At the r²SCAN level, FePt2Cu in R-3m shows a unscreened plasma energy of free electrons of 6.99 eV, a least unscreened plasma energy over polarisations of 5.21 eV, a plasmonic quality −ε1/ε2 at 633 nm of 0.58, a sunlight absorbed by an opaque piece of 29 %, a daylight through a 10 nm film of 23 % and a width of hyperbolic range of 0.00 eV.